Calculated properties

| formula | space group | system | method | result |
|---|---|---|---|---|
| Eu₄SrBr₁₀ | R3̄m, rhombohedral | - | PBE+U | calculated lowest unoccupied minus highest occupied band energy on the Brillouin-zone sampling grid (can exceed the band gap, 0 if smaller than 0.1 eV) 3.08 eV |
| Fe₆PdNi | P4/mmm, tetragonal | -1.5% biaxial strain in the (001) plane | optB88-vdW | DOS near E_F (about ±0.2 eV) 0.991 states/eV per atom; DOS spin polarization near E_F -58.06 %; highest spin magnetic moment among all atomic sites 2.620 μ_B |